formula & space group & case & functional & result \\
\hline
C3Hf8N16Si & P-3m1, No. 164 & - & r2SCANh & theoretical band gap with spin-orbit coupling 2.21 eV; density 8.08 g/cm³; energy above competing phases 165 meV/atom \\
Cd7Hg8MoS8Te8 & P1, No. 1 & - & r2SCAN+rVV10 & net magnetic moment 0.06 μB per atom \\
Ca3Nb2O8 & I4_1/a, No. 88 & start: r²SCAN & G0W0 from r2SCAN & least direct gap by G0W0 from r2SCAN 5.91 eV; excess of the least direct gap over the band gap by G0W0 from r2SCAN 0.02 eV \\
C2Hf3N & P-3m1, No. 164 & Cu(i) & DFT (r2SCAN) & binding energy of one added Cu atom -6.00 eV; volume that one added Cu atom takes up 15.3 Å³; change of the cell's net moment with one Cu atom added 0.00 μB \\